Calculated properties

formula; symmetry; system; method; result
SrMg3(P2O7)2; #14; -; r2SCAN meta-GGA; "electron density-of-states effective mass 0.49 m0; effective conduction band density of states (300 K) 8.6e+18 per cm³; gap to the next-higher conduction band 1.56 eV; hole effective mass mh* 10 m0; hole DOS effective mass 8.5 m0; 300 K effective density of valence-band states NV 6.3e+20 per cm³"
InUI6; #12; -; r2SCAN+rVV10; "magnetic moment at the In site 0.09 Bohr magnetons; magnetic moment at the U site 2.60 Bohr magnetons"
ZrIr6Si4; #187; Mössbauer hyperfine parameters of 193Ir; r2SCAN meta-GGA; average Mössbauer isomer shift (IS) referenced to iridium metal -0.52 mm/s
Ce2HCl3; #12; -; r2SCAN+U; "electron effective mass along the b axis 5.1 m0; electron effective mass along the a axis 6.7 m0"
Y5SnSe5; C2/m; -; r2SCAN+rVV10; "Vzz(Sn) 1.99 ×10²¹ V/m²; electric field gradient asymmetry η at the tin nucleus 0.71"
NiAuZn2; #139; -; r2SCAN meta-GGA; "imaginary part of the interband dielectric function at 3 eV 17; imaginary part of the interband dielectric function at 5 eV 6.9"
CuAl2Se4; #121; -; r2SCAN meta-GGA; "Cu 3d projected DOS at the Fermi level (states/eV per Cu atom) 0.98; Al 3p projected DOS at the Fermi level (states/eV per Al atom) 0.036; Se 4p projected DOS at the Fermi level (states/eV per Se atom) 0.74"
A-site-ordered perovskite SrCu3Ti4O12; -; -; r2SCAN meta-GGA; "energy above the ground-state hull 20 meV/atom; cohesive energy Ec 5.89 eV per atom; ρ 5.37 g/cm^3"
Sc3Sn; #194; -; r2SCAN meta-GGA; electronic density of states N(EF) with SO coupling 0.50 per eV per atom
Cs4Hg3Br10; #139; -; r2SCAN+rVV10; "real permittivity ε′ at 633 nm 4.9; ε″(633 nm) 0.76"
BiCuSnS4; Imma; -; r2SCAN meta-GGA; "interband transition threshold 0.56 eV; percentage of solar radiation absorbed by an opaque slab 67 %; T_vis of a 10 nm film 55 %; spectral width of the indefinite-permittivity range 0.00 eV; ⟨ε2^inter⟩ (800–2500 nm) 4.6"
CaPt2SnSi; #129; -; r2SCAN meta-GGA; resistivity × MFP, worst axis 40.6 ×10⁻¹⁶ Ω m²
CsBeAs; #12; -; r2SCAN+rVV10; "energy above the ground-state hull 0.0 meV/atom; cohesive energy Ec 3.17 eV per atom; ρ 4.21 g/cm^3"
Cs4SrSn3Br12; #229; -; r2SCAN+rVV10; "closest Sn–Br contact distance 2.88 Å; closest Sr–Br contact distance 2.94 Å; closest Cs–Br contact distance 4.12 Å"
KCdMnCl6; C2/c; -; r2SCAN+U+rVV10; "occupation n_3p per Cl atom 5.6; occupied Cl 3p band center relative to the valence band maximum -1.91 eV"
MgIr2Al; P4/mmm; -; r2SCAN meta-GGA; "closest Ir–Al contact distance 2.58 Å; closest Mg–Ir contact distance 2.68 Å"